DFT results

## Sc2Ni4AlGe3 (P-4m2)
r²SCAN results
mean Bader basin volume (Sc): 11.4 Å³
mean Bader basin volume (Ni): 15.9 Å³
mean Bader basin volume (Al): 6.9 Å³
mean Bader basin volume (Ge): 17.9 Å³

## CaRuO3 (R-3c)
r²SCAN results
absorption of a small sphere in water (400 to 700 nm): 8.3 μm²/μm³
absorption of a small sphere in water (700 to 1350 nm): 18 μm²/μm³

## MgAl2Se2S2 (R-3m)
r2SCAN+rVV10 results
electron mass (in the ab plane): 0.33 m_e
electron mass (along c): 1.1 m_e

## Pd8PtCu2 (C2/m)
r²SCAN results
nearest neighbours (Pd–Cu): 2.69 Å
nearest neighbours (Pd–Pt): 2.69 Å
nearest neighbours (Pd–Pd): 2.70 Å